First-principles data

rev-vdW-DF2//r2SCAN+rVV10 gives the reaction O-SiMe2Cl* + H2O → O-SiMe2(OH)* + HCl (co-reactant's ligand exchange; following O-H* + SiMe2Cl2 → O-SiMe2Cl* + HCl; the grafted Si is bonded to one O of the surface) on α-cristobalite SiO2(101) with a single-silanol surface concentration of 4.9 × 10¹⁴ cm⁻² (1.63 nm² supercell) (remark: r2SCAN+rVV10 missed its lab check on barriers; a higher saddle may lie on the way) an activation barrier (from the adsorbed state) of 1.02 eV, a transition-state energy (relative to the separated reactants) of 0.31 eV and a reverse barrier (from the adsorbed products) of 0.94 eV.

RPBE//r2SCAN+rVV10 predicts that the etch step H2O2(g) → H2O (near the surface, with no covalent bond to it) + O (on the site's own Si and its neighbour H), with the surface's Si-H parted (the first reaction of H2O2 near the Si-Si back bond of (*Si)(*SiH)2SiH) on slab of Si(110) whose top-layer atoms are each capped with one H (1.25 nm² surface cell) (remark: r2SCAN+rVV10 missed its lab check on barriers; another bond may react more easily) has an activation barrier (from the adsorbed state) of 0.84 eV, a transition-state energy (relative to the separated reactants) of 0.92 eV, a reverse barrier of 4.74 eV and an overall barrier (largest rise from any state to a later one) of 0.92 eV.